Computed values

| Compound | Symmetry | Functional | Bi 6s PDOS per atom integrated over occupied states | Normalized first moment of the occupied Bi 6s projected density of states about the VBM [eV] | Bi 6p PDOS per atom integrated over occupied states | Normalized first moment of the occupied Bi 6p projected density of states about the VBM [eV] | Zr 4d PDOS per atom integrated over occupied states | Normalized first moment of the occupied Zr 4d projected density of states about the VBM [eV] |
|---|---|---|---|---|---|---|---|---|
| rhombohedral SrBi2ZrO6 | R3, #146 | DFT-r2SCAN | 1.7 | -8.24 | 1.4 | -3.49 | 1.8 | -3.03 |